Calculated properties

compound & case & theory & remark & silicon 2p core-electron binding energy (ref. In₀.₅Ga₀.₅As VBM, single-line experimental calibration) [eV] \\
\hline
Al₂O₃ on the cation-terminated In₀.₅Ga₀.₅As(001) surface & added Si atom (bonded to 1 O at 1.70 Å and 1 As at 2.50 Å with an angle of 103°; 0.2 Å into the In0.5Ga0.5As from the interface) at a Ga dangling bond (backed by two As and one O) with Si in place of the Ga (charge 0; 0.2 Å into the In0.5Ga0.5As from the interface) in a stack & r²SCAN ΔSCF on HSE06 geometries & atoms' shifts narrowly missed their lab check; one small model of the interface; the alloy is an ordered stand-in & 100.29 \\